r2SCAN+U gives SrMn2O4 (P2_1/m) an E_f of -2.40 eV per atom.
r2SCAN meta-GGA gives L12 CuAu3 (NM calculation) a theoretical VBM–CBM gap of 0.00 eV. When CuAu3 (ordered L1_2, Pm-3m) is measured, the band gap is 0 eV (metallic, no gap).